Computed values

a free-standing (001) film of 6 cation layers cut from polar orthorhombic (Pca21) HfO2, polar axis c, with 1 × (OH⁻ added on the positive face and H⁺ added on the negative face) per 26 Å² cell by r2SCAN+rVV10 (remark: not checked against measurements) => surface stress f_xx (x along the 5.01 Å cell edge, tensile > 0) 2.06 N/m, surface stress σ_s perpendicular to the 5.01 Å cell vector (negative if compressive) -0.45 N/m, surface shear stress magnitude along the 5.01 Å cell vector 2.67 N/m